Calculated properties

At the DFT-r2SCAN level, Ni2PdCo4 (Cm) shows a net moment of 1.31 μB per atom. At the DFT-r2SCAN level, W8Ti(110) surface (I4/mmm) (film 20.1 angstroms in thickness) shows a work function of 4.87 eV. At the DFT-r2SCAN level, Al5CoRh4 (P4/mmm) shows a volume of 12.9 Å³ per atom. At the DFT-HSE06 level, BiPbSbO6 (P312) shows a computed band gap of 2.09 eV.